Ir3 Mg1 Y3 Zn2 (010) surface in No. 38, d$_{slab}$ = 12.2 Å by r²SCAN => mean distance to the nearest neighbour 2.700 Å, distance between the film's outermost nuclei 11.01 Å, shortest distance between two atoms 2.555 Å